{"formula": "wurtzite ZnO", "sg": "P63mc", "case": "Zr on Zn's site, charge +2", "xc": "DFT-r2SCAN", "off-centre shift of zirconium relative to the lattice site [Å]": 0.09}
{"formula": "zinc blende boron phosphide", "case": "substitutional Zr impurity at the B site (ZrB), charge +1, Zr relaxed off the site", "xc": "DFT-r2SCAN", "off-centre shift of zirconium relative to the lattice site [Å]": 0.88}